Simulation summary

crystal & space group & functional & remark & result \\
\hline
tetragonal HfTaC2 (hafnium tantalum carbide) & I4_1/amd, tetragonal & r2SCAN & - & second-highest principal plasma energy divided by the highest 1; total solar absorptance of a smooth, flat surface 44 %; light transmittance τv of a layer of thickness 10 nm under daylight illumination 59 %; Q_LSP (−ε′/ε″) at 633 nm 0.09; reflectivity R(λ = 633 nm) 34 %; polarised reflectance contrast ΔR at 633 nm 10 points \\
orthorhombic Zr3IrN (zirconium iridium nitride) & Cmcm, orthorhombic & r²SCAN+rVV10 & - & second-highest principal plasma energy divided by the highest 0.74; total solar absorptance of a smooth, flat surface 45 %; light transmittance τv of a layer of thickness 10 nm under daylight illumination 27 %; Q_LSP (−ε′/ε″) at 1550 nm 0.07; reflectivity R(λ = 1550 nm) 65 %; polarised reflectance contrast ΔR at 1550 nm 21 points \\
Hf8C3N2 & R-3m & r2SCAN & - & second-highest principal plasma energy divided by the highest 1; total solar absorptance of a smooth, flat surface 47 %; light transmittance τv of a layer of thickness 200 nm under daylight illumination 0.00 %; Q_LSP (−ε′/ε″) at 555 nm 0.02; reflectivity R(λ = 555 nm) 51 %; polarised reflectance contrast ΔR at 555 nm 5 points \\
cubic Mg-Pt compound MgPt7 & Fm-3m, cubic & r2SCAN & - & second-highest principal plasma energy divided by the highest 1; total solar absorptance of a smooth, flat surface 21 %; light transmittance τv of a layer of thickness 10 nm under daylight illumination 25 %; Q_LSP (−ε′/ε″) at 532 nm 1.13; reflectivity R(λ = 532 nm) 73 %; polarised reflectance contrast ΔR at 532 nm 0 points \\
cubic Zr3CdO (zirconium cadmium oxide) & Pm-3m, cubic & r2SCAN & - & second-highest principal plasma energy divided by the highest 1; total solar absorptance of a smooth, flat surface 44 %; light transmittance τv of a layer of thickness 200 nm under daylight illumination 0.00 %; Q_LSP (−ε′/ε″) at 555 nm 0.00; reflectivity R(λ = 555 nm) 48 %; polarised reflectance contrast ΔR at 555 nm 0 points \\
tetragonal Cr5B3 (chromium boride) & I4/mcm, tetragonal & r2SCAN & - & second-highest principal plasma energy divided by the highest 0.90; total solar absorptance of a smooth, flat surface 37 %; light transmittance τv of a layer of thickness 10 nm under daylight illumination 22 %; Q_LSP (−ε′/ε″) at 350 nm 0.00; reflectivity R(λ = 350 nm) 53 %; polarised reflectance contrast ΔR at 350 nm 3 points \\
orthorhombic TiNiP2 (titanium nickel phosphide) & Pnma, orthorhombic & r2SCAN & - & second-highest principal plasma energy divided by the highest 0.73; total solar absorptance of a smooth, flat surface 46 %; light transmittance τv of a layer of thickness 200 nm under daylight illumination 0.00 %; Q_LSP (−ε′/ε″) at 555 nm 0.00; reflectivity R(λ = 555 nm) 48 %; polarised reflectance contrast ΔR at 555 nm 3 points \\
orthorhombic ZrTi2O (zirconium titanium oxide) & Cmmm, orthorhombic & r2SCAN & - & second-highest principal plasma energy divided by the highest 0.88; total solar absorptance of a smooth, flat surface 43 %; light transmittance τv of a layer of thickness 10 nm under daylight illumination 19 %; Q_LSP (−ε′/ε″) at 633 nm 0.01; reflectivity R(λ = 633 nm) 58 %; polarised reflectance contrast ΔR at 633 nm 6 points \\
trigonal BiAs2Te3 & P-3m1, trigonal & r²SCAN+rVV10 & only rough, in a semimetal & second-highest principal plasma energy divided by the highest 1 \\
tetragonal Ca7Sb3O2 & I4/mmm, tetragonal & r2SCAN & - & second-highest principal plasma energy divided by the highest 1; total solar absorptance of a smooth, flat surface 73 %; Q_LSP (−ε′/ε″) at 1550 nm 0.06; reflectivity R(λ = 1550 nm) 51 %; polarised reflectance contrast ΔR at 1550 nm 7 points \\
AuIrTe4 & P2/m & r2SCAN & only rough, in a semimetal & second-highest principal plasma energy divided by the highest 0.94 \\
rhombohedral Co-Ni compound Co4Ni3 & R3, rhombohedral & r²SCAN+rVV10 & - & second-highest principal plasma energy divided by the highest 0.97; total solar absorptance of a smooth, flat surface 28 %; Q_LSP (−ε′/ε″) at 800 nm 0.73; reflectivity R(λ = 800 nm) 73 %; polarised reflectance contrast ΔR at 800 nm 1 points \\